1. Cu$_5$Sc [P6/mmm], point defect $\mathrm{Zn_{Cu}}$ (6-fold site), substitution level 1/30: DFT (r2SCAN) substitutional energy -0.19 eV
2. RuTa$_2$Sc [Immm], (010) facet, 4.5 Å thick film: DFT (LDA) (remark: doubtful: it includes the strain energy of another functional's geometry) E$_{surf}$ 2.40 J m⁻²
3. BiCaLi [Pnma], (100) facet, 15.4 Å thick film: DFT (PBEsol) computed E$_g$ (direct) 0.426 eV
4. BiAgCa [Cmc2$_1$]: AM05 computed energy of the lowest unoccupied state relative to the highest occupied state 0.000 eV